DFT results

| Crystal | Case | Method | Remark | Result |
|---|---|---|---|---|
| loss of one Cl atom from adsorbed RuCl(CO)3 to the Ru(0001) surface, leaving Ru(CO)3* and Cl* | - | rev-vdW-DF2 | this method puts whole depositions too far uphill | ΔE of reaction with adsorbates at infinite separation -0.16 eV |
| an O vacancy near the interface of amorphous Al2O3 on amorphous InGaZn4O7 | 2.2 Å into the amorphous InGaZn4O7 from interface 1, total charge +2, reaction: H in the O vacancy + H on a nearby anion → the vacancy + H2 | DFT-r2SCAN | one path at one site in one model; not checked against measurements | activation energy for the reverse reaction, Ea,r 0.25 eV |
| the reaction Ta((CH3)3CN)(N(CH3)2)3(g) + 2/3 Si3H8(g) → TaSi2(s) + CH3C(CH2)CH3(g) + 2 CH3NCH2(g) + 2 HCN(g) + 37/6 H2(g) | - | CCSD(T) with measured sublimation enthalpies and rev-vdW-DF2's formation energy of the solid | - | enthalpy of reaction at 298 K 4.79 eV |
| GaN(0001), with H on three in four of the top Ga atoms | band of the bend of GaH bonded to three N (9 modes per cell), simulation cell of 1.0 nm² | r2SCAN+rVV10 | the slab has an unscreened polarization field | min. harmonic freq. in the band 544 1/cm; ω_harm (highest mode of the band) 576 1/cm |
| low-density amorphous InGaZnO4 (4.75 g/cm³) | Ga atom (bonded to 4 O; 3.30 Å from the defect) at an O vacancy (charge 0; the missing O was bonded to 3 In; nearest metals In at 1.9 Å, In at 2.1 Å, In at 2.4 Å, Ga at 3.3 Å and Ga at 3.6 Å) | LAK on r2SCAN geometries | such values missed their lab check; a learned potential made the glass; the sign means little, as η is near 1 | nuclear quadrupole coupling constant C_Q of ⁷¹Ga 10.2 MHz |
| MoCl5 + SiCl2 → Mo(SiCl3)Cl4 (insertion, gas phase) | - | CCSD(T)//ωB97X-D3(BJ) | the same calculation in ωB97M-V missed its lab check on transition metals' reaction enthalpies | enthalpy of reaction at 298 K -187.3 kJ mol⁻¹ |
| gas-phase dissociative ionization e⁻ + Al(MeCp) → Al + MeCp⁺ + 2 e⁻ | - | B2GP-PLYP-D3(BJ)//ωB97X-D3(BJ) | not checked against measurements; a ground state's spin is unsure | thermodynamic threshold (T = 0 K) 11.80 eV |
| the second transition state in the aqueous cleavage of the Si-O bond of SiF-O at a corner of the cage Si4O6, whose other corners bear H (a cluster model of SiO2) by HF2⁻ | 3 further explicit waters, etchant at 1 mol/L, associative path; at this point: Si-F forms and H transfer | B3LYP-D4/C-PCM | - | Si–O distance to the leaving group 1.774 Å; magnitude of the unstable-mode frequency 39 1/cm; Si···F distance for the bond being formed 2.849 Å; angle θ between the incipient bond and the bond to the leaving group (LG) 84 degrees |
| 4H-silicon carbide | Si-site W, 4H polytype, charge -1, spin 3/2, on the hexagonal site of Si, about C3v symmetry, nucleus: W with 4 C at 2.03 to 2.09 Å, part of the defect and with the most spin | DD-PBE0 on HSE06 geometries | transition-metal guests' couplings missed their lab check; much of the isotropic part may be the PAW potential's error; the PAW potential made test molecules' isotropic parts too large; the orbital term is left out, and may be large; the isotropic part lacks core polarization | ¹⁸³W Fermi contact coupling a_iso -66.4 MHz |
| H/Si(100)-(2×1) with H-Si-Si-H dimers | etch step (*O)(*Si)(*SiH)SiH + H(g) → (*O)(*SiH)SiH2 + *Si• (H• breaking the Si-Si back bond; O inserted in one of its back bonds), in-plane cell area of 1.18 nm² | r2SCAN+rVV10 | - | ΔZPE of reaction, from isolated reactants to product 0.20 eV |
| the reaction Ni(tmeda)Cl* → Ni(tmeda)* + Cl* on Si-terminated NiSi2(111) | tmeda: tetramethylethylenediamine | harmonic transition-state theory on RPBE//rev-vdW-DF2 | the barrier may be far too high, as the path may not begin at the reactant's lowest pose | decadic logarithm of the forward rate coefficient in s⁻¹ at 200 °C 13.0; decadic logarithm of the forward rate coefficient in s⁻¹ at 300 °C 13.1; decadic logarithm of the forward rate coefficient in s⁻¹ at 400 °C 13.1; log10 of the reverse rate constant in s⁻¹ at 300 °C, per site at unit coverages 8.1 |
| the gas-phase reaction Ru(acac)2(CO)2 → Ru(acac)2(CO) + CO | acac: acetylacetonate | a collision-limit estimate on ωB97M-V//PBE0-D3(BJ) with Lindemann falloff | not checked against measurements | log10 of the upper-bound rate coefficient in s⁻¹ (300 °C, 100 Pa N2 buffer gas) 3.8 |